At the harmonic transition-state theory on r²SCAN+rVV10//rev-vdW-DF2 level, the decomposition of chemisorbed or physisorbed CH$_{3}$O to surface-bound HCHO and H on Ni/Si-terminated NiSi(111) (remark: the same calculation in rev-vdW-DF2 missed its lab check on barriers) shows a log10 of the forward rate constant in s⁻¹ at 200 °C of -3.1, a log10 of the forward rate constant in s⁻¹ at 300 °C of -0.5, a log10 of the forward rate constant in s⁻¹ at 400 °C of 1.4 and a common logarithm of the rate constant of the back reaction in s⁻¹ per site, at 300 °C and unit coverages of -2.0.
At the r²SCAN+rVV10//rev-vdW-DF2 level, the reaction Al(CH3CH(CH2)CH3)2(Me-amd)* → Al(CH3CH(CH2)CH3)2* + Me-amd* on Al/Rh-terminated RhAl(110) (Me-amd: N,N'-dimethylacetamidinate) (remark: the same calculation in rev-vdW-DF2 missed its lab check) shows an activation energy (E$_{a}$) relative to the adsorbed reactant state of 0.21 eV and an energy of the activated complex relative to the reactant in the gas phase of -2.14 eV.